DFT results

Within r2SCAN+U, Sr3NiFe2O9 (space group P-3m1) is found to have a ρλ along the worst axis of 40.2 ×10⁻¹⁶ Ω m² and a transport spin polarization P$_t$ of 71 %. Within r²SCAN, Fe1 Rh9 Ru2 (space group P4/mmm) is found to have a ρλ along the worst axis of 13.0 ×10⁻¹⁶ Ω m².